Calculated properties

Rb₃CaCu₂F₉ [#164] by DFT (r2SCAN) => μ_0M 0.11 T, Fermi-level spin polarization -100 %
ScMn₄B₄ [#86] by DFT (r2SCAN) => μ_0M 0.63 T, Fermi-level spin polarization -84 %
Fe₆CoRh [#65] by DFT (r2SCAN) => μ_0M 2.34 T, Fermi-level spin polarization -20 %
Ni₅Pt₇ [#6] by DFT (r2SCAN) => μ_0M 0.48 T, Fermi-level spin polarization -38 %
Cr₂CoB₂ [#127] by DFT (r2SCAN) => μ_0M 1.21 T, Fermi-level spin polarization 47 %
SrCaGa2Al2 [P-3m1] by DFT (r2SCAN) => μ_0M 0.011 T, Fermi-level spin polarization 61 %
C6H6Br2Cl2CuN4 [P21/c] by r2SCAN+rVV10 => μ_0M 0.043 T
Ba4Ga2Al3 [C2/m] by DFT (r2SCAN) => μ_0M 0.041 T, Fermi-level spin polarization 10 %
K₃Fe₅F₁₅ [#55] by r2SCAN+U => μ_0M 0.007 T, Fermi-level spin polarization 27 %
Cs₃Sr₂NpO₆ [#12] by DFT (r2SCAN) => μ_0M 0.096 T
Sc5CrRu6 [Immm] by DFT (r2SCAN) => μ_0M 0.086 T, Fermi-level spin polarization 12 %
VMnCoPt [Pmmm] by DFT (r2SCAN) => μ_0M 0.61 T, Fermi-level spin polarization -79 %
Ti₅CoRh₄ [#123] by DFT (r2SCAN) => μ_0M 0.16 T, Fermi-level spin polarization 23 %
CuNiSnO₄ [#74] by r2SCAN+U => μ_0M 0.15 T
MgCrF₅ [#15] by r2SCAN+U => μ_0M 0.42 T
CuNi3Sn2S8 [Imm2] by DFT (r2SCAN) => μ_0M 0.046 T, Fermi-level spin polarization 100 %
V₁₀Si₆N [#162] by DFT (r2SCAN) => μ_0M 0.091 T, Fermi-level spin polarization 13 %
CrSbTe [#198] by DFT (r2SCAN) => μ_0M 0.47 T
Cs₃Ca₂NpS₆ [#12] by r2SCAN+rVV10 => μ_0M 0.067 T
CsNa₂WBr₈ [#2] by r2SCAN+U+rVV10 => μ_0M 0.028 T
RbMnSe2 [I-4m2] by r2SCAN+rVV10 => μ_0M 0.42 T, Fermi-level spin polarization 100 %
ZrMn2 [R-3m] by DFT (r2SCAN) => μ_0M 0.51 T, Fermi-level spin polarization 25 %
Li₄EuN₂ [#141] by DFT (r2SCAN) => μ_0M 0.88 T, Fermi-level spin polarization 91 %
HgReF₆ [#2] by r2SCAN+rVV10 => μ_0M 0.095 T, Fermi-level spin polarization 100 %
SrMn₃O₆ [#9] by r2SCAN+U => μ_0M 1.05 T
Sc8NiCu2 [C2/m] by DFT (r2SCAN) => μ_0M 0.094 T, Fermi-level spin polarization 47 %
CoNb₃Se₈ [#25] by r2SCAN+rVV10 => μ_0M 0.083 T, Fermi-level spin polarization -66 %
Zr₂Ti₅Co₂Ni [#127] by DFT (r2SCAN) => μ_0M 0.11 T, Fermi-level spin polarization 2 %
Na3EuBr6 [R3] by r2SCAN+rVV10 => μ_0M 0.23 T
ZrFeCo [#74] by DFT (r2SCAN) => μ_0M 0.75 T, Fermi-level spin polarization -14 %
Ti₂Fe₃ [#139] by DFT (r2SCAN) => μ_0M 0.66 T, Fermi-level spin polarization -19 %
Cs₃CeF₆ [#225] by r2SCAN+U => μ_0M 0.044 T